| formula | functional | minimum adsorbate–surface N–Al distance [Å] | C-H bond length of the adsorbed species [Å] | C-N bond length of the adsorbed species [Å] | N-H bond length of the adsorbed species [Å] |
|---|---|---|---|---|---|
| CH3NH2 adsorbed on NiAl(110) exposing both Al and Ni atoms | rev-vdW-DF2 | 2.09 | 1.10 | 1.48 | 1.03 |